Simulation summary

Q: What does DD-PBE0 on HSE06 geometries give for the S_As-Va_Ga associate in zinc-blende gallium monoarsenide in #216 (charge -1, spin 1/2, about Cs symmetry, nucleus: As with 4 Ga at 2.45 to 2.47 Å, 4.17 Å from the atom with the most spin, mean of 2 alike) (remark: rough, as it's sensitive to the k-mesh)?
A: The C_Q(⁷⁵As) is 10.0 MHz.